Calculated properties

HISS predicts that tungsten substituting for zinc together with added hydrogen near the amorphous Al₂O₃/amorphous InGaZn₄O₇ interface (in the amorphous Al₂O₃, 0.0 Å away from interface 1) (remark: one site in one model; includes a wider rearrangement of the stack; not checked against measurements) has a binding energy (positive if bound) relative to a free H atom (charge +2 before and after) of 2.07 eV and a binding energy (positive if bound) relative to a free H atom (Fermi level at the CBM of amorphous InGaZn4O7) of 2.07 eV. HSE06 predicts that (V_N + H) near the interface of polar-oriented GaN with overlying SiO₂ (3.9 Å into the GaN from its (0001) gallium-face interface with SiO₂ (interface 1)) (remark: one site in one model; not checked against measurements) has a binding energy (positive if bound) relative to a free H atom (charge +1 before and after) of 1.43 eV, a binding energy (positive if bound) relative to a free H atom (charge 0 before and after) of 2.41 eV and a binding energy (positive if bound) relative to a free H atom (Fermi level at the CBM of GaN) of 2.14 eV. r2SCAN gives tungsten substituting for gallium together with added hydrogen near the amorphous Al₂O₃/amorphous InGaZnO₄ interface (in the amorphous InGaZnO₄, 2.6 Å away from interface 2) (remark: one site in one model; includes a wider rearrangement of the stack; an unsure charge correction; its depth differs with its charge; not checked against measurements) a binding energy (positive if bound) relative to a free H atom (Fermi level at the VBM of amorphous InGaZnO4) of 4.83 eV, a binding energy (positive if bound) relative to a free H atom (Fermi level at mid-gap of amorphous InGaZnO4) of 4.08 eV and a binding energy (positive if bound) relative to a free H atom (Fermi level at the CBM of amorphous InGaZnO4) of 3.32 eV. HISS gives a gallium dangling bond back-bonded to three N atoms with an H atom added, near the interface of HfO₂ on GaN(0001) (0.7 Å into the GaN from its (0001) gallium-face interface with HfO₂ (interface 1)) (remark: one site in one model; a lower structure may be missing; a form with H as a separate proton is probably lower; not checked against measurements) a binding energy (positive if bound) relative to a free H atom (charge 0 before and after) of 3.59 eV and a binding energy (positive if bound) relative to a free H atom (Fermi level at the VBM of GaN) of 0.24 eV. HISS gives C on Ga's site with added H near the interface of Al2O3 on GaN(0001) (5.9 Å into the GaN from its (0001) gallium-face interface with Al₂O₃ (interface 1)) (remark: one site in one model; not checked against measurements) a binding energy (positive if bound) relative to a free H atom (charge 0 before and after) of 3.60 eV and a binding energy (positive if bound) relative to a free H atom (Fermi level at the CBM of GaN) of 3.60 eV. HISS predicts that a •N≡Ga2Al dangling bond with an added H, near the interface of Si₃N₄ on polar-face Al₀.₂₅Ga₀.₇₅N (1.0 Å into the Al₀.₂₅Ga₀.₇₅N from its (0001̄) nitrogen-face interface with Si₃N₄ (interface 2)) (remark: one site in one model; a nearby site is lower; a lower state of another sort isn't counted; a lower structure may be missing; a form with H as a separate proton is probably lower; not checked against measurements) has a binding energy (positive if bound) relative to a free H atom (charge 0 before and after) of 4.34 eV. HSE06 gives N on Si's site with added H near the interface of nitrided SiO2 on Si(001) (in the silicon, 2.6 Å away from interface 1) (remark: one site in one model; includes a wider rearrangement of the stack; not checked against measurements) a binding energy (positive if bound) relative to a free H atom (charge -1 before and after) of 3.37 eV, a binding energy (positive if bound) relative to a free H atom (charge -2 before and after) of 3.17 eV and a binding energy (positive if bound) relative to a free H atom (Fermi level at the CBM of Si) of 3.37 eV. HISS predicts that an O vacancy with added H near the interface of monoclinic HfO2(001) on amorphous SiO2 (0.8 Å into the monoclinic HfO2 from interface 2) (remark: one site in one model; includes a wider rearrangement of the stack; not checked against measurements) has a binding energy (positive if bound) relative to a free H atom (charge -1 before and after) of 3.55 eV and a binding energy (positive if bound) relative to a free H atom (Fermi level at the CBM of monoclinic HfO2) of 3.55 eV.